First-principles data

## SnGe2C3 (space group Cc), N substituting for C (site 2 of 3), 1 in 18
SevenNet-l3i5 (machine-learned potential) results
substitution energy E_sub: -1.25 eV

## Mo₃N₄W (space group P-6m2, No. 187), neutral boron in an interstitial position (Bᵢ), 32-atom supercell, referenced to the pure elements
MACE-MPA-0 (machine-learned potential) results
E_f: 3.57 eV